First-principles data

- monoclinic Ca2LaRuO6 (#12): SevenNet-0 (machine-learned potential) bulk elastic modulus 119 GPa
- trigonal SrAg2Te2 (#164): HISS (remark: doubtful: the cell is unstable against strain in DFT) bulk elastic modulus 42 GPa
- tetragonal Pb4SnSeTe4 (#139): GFN1-xTB (tight binding) bulk elastic modulus 96 GPa
- tetragonal Co4ZnAl3 (#123): HSE06 hybrid DFT bulk elastic modulus 194 GPa
- RaSrSTe (R3m), on the lattice of BaSrSTe: HSE06 hybrid DFT bulk elastic modulus 44 GPa
- trigonal Mn2Co3Ge (#164): MACE-MPA-0 (machine-learned potential) bulk elastic modulus 188 GPa
- tetragonal MgPdGa (#107): DFT (PBEsol) bulk elastic modulus 94 GPa
- rhombohedral HgInSbSe (#160), keeping the CdInSbSe lattice: DFT (PBEsol) bulk elastic modulus 47 GPa